Calculated properties

Calculations on the band of the O-H stretch of hydrogen-bonded OH bonded to Si (the lower in wavenumber of 2 such; one mode per cell) at the reacting site after the step Ru(chd)(CO)3 → Ru(chd)(CO)2* + CO (chd = 1,3-cyclohexadiene) on α-cristobalite SiO₂(101) surface with 4.9 single silanol groups per nm² (1.6 nm² surface cell) with rev-vdW-DF2 (remark: the product may have lower forms) yield a mean bond length ⟨r⟩ of the stretching bonds of 0.980 Å.